Simulation summary

Formula  Case  Functional  Remark  Core-level Ga 2p binding-energy shift (relative to its element's mean in the defect-free film) [eV]
InGaZnO₄ quenched into the amorphous state at 270 K ps⁻¹  Ga atom (neighbours O at 1.79, 1.85 and 1.88 Å; H at 1.58 Å; nearest metal Zn at 2.93 Å; 1.58 Å from the defect) at an O vacancy holding one H (charge -1; as H on metal; the missing O was bonded to 2 In and 2 Ga; nearest metals Ga at 2.1 Å, In at 2.4 Å, Ga at 2.4 Å, In at 2.8 Å and In at 3.2 Å)  r2SCAN ΔSCF  not checked against measurements; a learned potential made the glass; it may ionize in a larger cell; metals trap two of the electrons, and in HSE06 such forms are almost never as stable as charge +1; includes a lasting rearrangement of the glass; without the cell's charged background, about 0.2 eV higher per unit of positive charge  -0.75
Ga₂O₃ (amorphous)  Ga atom (with a share of the trapped electrons; neighbours O at 1.93, 1.96 and 2.09 Å; nearest metal Ga at 2.57 Å; 3.83 Å from the defect) at an O vacancy holding one H (charge -1; as H on metal; the missing O was bonded to 3 Ga; nearest metals Ga at 1.8 Å, Ga at 1.9 Å, Ga at 2.4 Å, Ga at 3.3 Å and Ga at 3.6 Å)  LAK ΔSCF on r2SCAN geometries  not checked against measurements; a learned potential made the glass; metals trap two of the electrons, and in HSE06 such forms are almost never as stable as charge +1; without the cell's charged background, about 0.2 eV higher per unit of positive charge  -1.35